{"compound": "I-covered Nb(110) at a coverage of 9.8 I atoms/nm², starting from the clean surface", "system": "0.92 nm² surface cell", "method": "r2SCAN+rVV10", "remark": "a rebuilt layer, which a real surface needn't reach", "average Bader atomic charge before the modification, for lifted surface Nb bonded to 5 of the added I [e]": -0.10, "mean Bader charge on the modified surface, lifted Nb bonded to 5 added I [e]": 0.97, "bond length d_avg before modification (unbroken backbonds to Nb neighbors, lifted surface Nb coordinated to 5 added I) [Å]": 2.840, "average length of the intact Nb–Nb back bonds after surface modification, for a lifted surface Nb bonded to 5 added I [Å]": 3.053}
{"compound": "hydroxylated MgO(111) (13.1 bridging OH/nm²) after OH → F exchange at 3.3 sites per nm²", "system": "0.92 nm² surface cell", "method": "r2SCAN+rVV10", "mean QTAIM (Bader) atomic charge in the starting surface, surface Mg subsequently bonded to 1 added F [e]": 1.75, "q_Mg from Bader analysis, averaged over surface Mg with 1 bonded added F, after modification [e]": 1.75, "starting mean length of the surviving Mg–O back bonds at surface Mg to which 1 added F will be bonded [Å]": 2.067, "mean Mg–O back-bond length after modification, intact back bonds of surface Mg bonded to 1 added F [Å]": 2.063}
{"compound": "fluorinated TiO2 anatase (101) carrying 5.2 atop and 5.2 bridging F per square nanometre, after each of 0.9 O per square nanometre was replaced by 2 F", "system": "1.16 nm² surface cell", "method": "r2SCAN+rVV10", "remark": "a rebuilt layer, which a real surface needn't reach", "average Bader atomic charge before the modification, for lifted surface Ti bonded to 1 of the added F [e]": 2.42, "mean Bader charge on the modified surface, lifted Ti bonded to 1 added F [e]": 2.47, "mean length of the intact back bonds to F before the modification (lifted surface Ti bonded to 1 F of the added atoms) [Å]": 1.992, "mean length of the intact back bonds to F after the modification (lifted surface Ti bonded to 1 F of the added atoms) [Å]": 2.079}
{"compound": "initially bare tetragonal SrTiO3(001), SrO-ended, after adsorbing 0.8 HF per nm²", "system": "1.21 nm² cell", "method": "r2SCAN+rVV10", "mean QTAIM (Bader) atomic charge in the starting surface, surface Sr subsequently bonded to 1 added F [e]": 1.61, "q_Sr from Bader analysis, averaged over surface Sr with 1 bonded added F, after modification [e]": 1.64, "starting mean length of the surviving Sr–O back bonds at surface Sr to which 1 added F will be bonded [Å]": 2.680, "mean Sr–O back-bond length after modification, intact back bonds of surface Sr bonded to 1 added F [Å]": 2.778}
{"compound": "N-covered (7.7 per nm²) rearranged C54-TiSi2(001), starting from the bare surface", "system": "1.57 nm² surface cell", "method": "r2SCAN+rVV10", "remark": "a rebuilt layer, which a real surface needn't reach", "mean QTAIM (Bader) atomic charge in the starting surface, surface Ti subsequently bonded to 1 added N [e]": 1.27, "q_Ti from Bader analysis, averaged over surface Ti with 1 bonded added N, after modification [e]": 1.31, "average length of intact back bonds to Si and Ti before modification, for surface Ti that bonds to 1 added N [Å]": 2.667, "avg. length of intact Ti–Si/Ti–Ti back bonds, after modification, surface Ti with 1 added N [Å]": 2.696}
{"compound": "HBr/hexagonal La2O3(0001) at 7.5 HBr nm⁻², from the clean surface", "system": "1.20 nm² surface cell", "method": "r2SCAN+rVV10", "remark": "a rebuilt layer, which a real surface needn't reach", "mean QTAIM (Bader) atomic charge in the starting surface, surface O subsequently bonded to 1 added H [e]": -1.39, "q_O from Bader analysis, averaged over surface O with 1 bonded added H, after modification [e]": -1.34, "starting mean length of the surviving O–La back bonds at surface O to which 1 added H will be bonded [Å]": 2.468, "mean O–La back-bond length after modification, intact back bonds of surface O bonded to 1 added H [Å]": 2.554}
{"compound": "initially clean Cu2O(111) with 2.4 adsorbed HBr molecules per nm²", "system": "1.24 nm² surface cell", "method": "r2SCAN+rVV10", "remark": "a rebuilt layer, which a real surface needn't reach", "mean QTAIM (Bader) atomic charge in the starting surface, surface O subsequently bonded to 1 added H [e]": -1.10, "q_O from Bader analysis, averaged over surface O with 1 bonded added H, after modification [e]": -1.18, "starting mean length of the surviving O–Cu back bonds at surface O to which 1 added H will be bonded [Å]": 1.829, "mean O–Cu back-bond length after modification, intact back bonds of surface O bonded to 1 added H [Å]": 1.905}
{"compound": "hydroxylated rutile SnO2(110), with 4.7 terminal OH and 4.7 bridging OH per nm², after replacing 4.7 OH per nm² by Br", "system": "1.29 nm² cell", "method": "r2SCAN+rVV10", "remark": "sensitive to the slab's thickness", "mean QTAIM (Bader) atomic charge in the starting surface, surface Sn subsequently bonded to 1 added Br [e]": 2.60, "q_Sn from Bader analysis, averaged over surface Sn with 1 bonded added Br, after modification [e]": 2.47, "starting mean length of the surviving Sn–O back bonds at surface Sn to which 1 added Br will be bonded [Å]": 2.078, "mean Sn–O back-bond length after modification, intact back bonds of surface Sn bonded to 1 added Br [Å]": 2.076}
{"compound": "ZrN(100) slab, initially bare, with H surface coverage of 1.2 atoms per square nanometre", "system": "0.84 nm² surface cell", "method": "r2SCAN+rVV10", "mean QTAIM (Bader) atomic charge in the starting surface, surface Zr subsequently bonded to 1 added H [e]": 2.00, "q_Zr from Bader analysis, averaged over surface Zr with 1 bonded added H, after modification [e]": 2.16, "starting mean length of the surviving Zr–N back bonds at surface Zr to which 1 added H will be bonded [Å]": 2.267, "mean Zr–N back-bond length after modification, intact back bonds of surface Zr bonded to 1 added H [Å]": 2.316}
{"compound": "initially bare bixbyite In2O3(111), after adsorbing 6.8 HCl per nm²", "system": "1.78 nm² cell", "method": "r2SCAN+rVV10", "remark": "a rebuilt layer, which a real surface needn't reach", "average Bader atomic charge before the modification, for lifted surface O bonded to 1 of the added H [e]": -1.26, "mean Bader charge on the modified surface, lifted O bonded to 1 added H [e]": -1.27, "mean bond length before surface treatment for the retained back bonds to indium of a lifted surface oxygen atom binding 1 added H [Å]": 2.146, "O–In bond length following modification, averaged over the intact back bonds of raised surface O bonded to 1 added H [Å]": 2.107}
{"compound": "diamond(111), with one H on each top C atom, after adsorbing 6.8 HF per nm²", "system": "0.88 nm² surface cell", "method": "r2SCAN+rVV10", "remark": "a rebuilt layer, which a real surface needn't reach", "mean QTAIM (Bader) atomic charge in the starting surface, surface C subsequently bonded to 1 added F [e]": 0.02, "q_C from Bader analysis, averaged over surface C with 1 bonded added F, after modification [e]": 0.29, "average backbond length to C before the modification for surface C bound to 1 of the added F (intact backbonds only) [Å]": 1.532, "mean C–C back-bond length after modification, intact back bonds of surface C bonded to 1 added F [Å]": 1.572}
{"compound": "InP(110) slab, initially bare, with N surface coverage of 4.1 atoms per square nanometre", "system": "1.47 nm² surface cell", "method": "r2SCAN+rVV10", "remark": "a rebuilt layer, which a real surface needn't reach", "mean QTAIM (Bader) atomic charge in the starting surface, surface P subsequently bonded to 2 added N [e]": -0.82, "q_P from Bader analysis, averaged over surface P with 2 bonded added N, after modification [e]": 1.82}
{"compound": "S-covered Au(100) at a coverage of 17.8 S atoms/nm², starting from the clean surface", "system": "1.34 nm² surface cell", "method": "r2SCAN+rVV10", "remark": "a rebuilt layer, which a real surface needn't reach", "average Bader atomic charge before the modification, for lifted surface Au bonded to 2 of the added S [e]": 0.00, "mean Bader charge on the modified surface, lifted Au bonded to 2 added S [e]": 0.19, "bond length d_avg before modification (unbroken backbonds to Au neighbors, lifted surface Au coordinated to 2 added S) [Å]": 2.894, "average length of the intact Au–Au back bonds after surface modification, for a lifted surface Au bonded to 2 added S [Å]": 3.175}
{"compound": "Ge(100)-(2×1) with each dimer capped by two Cl, one per atom, plus 12.5 adsorbed O per nm²", "system": "1.28 nm² surface cell", "method": "r2SCAN+rVV10", "remark": "a rebuilt layer, which a real surface needn't reach", "mean QTAIM (Bader) atomic charge in the starting surface, surface Ge subsequently bonded to 2 added O [e]": 0.17, "q_Ge from Bader analysis, averaged over surface Ge with 2 bonded added O, after modification [e]": 1.44, "average backbond length to Ge before the modification for surface Ge bound to 2 of the added O (intact backbonds only) [Å]": 2.459, "mean Ge–Ge back-bond length after modification, intact back bonds of surface Ge bonded to 2 added O [Å]": 2.438}
{"compound": "initially clean GaAs(110) with 6.7 adsorbed HCl molecules per nm²", "system": "1.35 nm² surface cell", "method": "r2SCAN+rVV10", "remark": "a rebuilt layer, which a real surface needn't reach", "average Bader atomic charge before the modification, for lifted surface Ga bonded to 1 of the added Cl [e]": 0.68, "mean Bader charge on the modified surface, lifted Ga bonded to 1 added Cl [e]": 1.05, "mean bond length before surface treatment for the retained back bonds to arsenic of a lifted surface gallium atom binding 1 added Cl [Å]": 2.417, "Ga–As bond length following modification, averaged over the intact back bonds of raised surface Ga bonded to 1 added Cl [Å]": 2.447}
{"compound": "initially clean rutile GeO2(110) with 3.7 adsorbed HBr molecules per nm²", "system": "1.07 nm² surface cell", "method": "r2SCAN+rVV10", "remark": "sensitive to the slab's thickness", "mean QTAIM (Bader) atomic charge in the starting surface, surface Ge subsequently bonded to 1 added Br [e]": 2.53, "q_Ge from Bader analysis, averaged over surface Ge with 1 bonded added Br, after modification [e]": 2.41, "starting mean length of the surviving Ge–O back bonds at surface Ge to which 1 added Br will be bonded [Å]": 1.852, "mean Ge–O back-bond length after modification, intact back bonds of surface Ge bonded to 1 added Br [Å]": 1.907}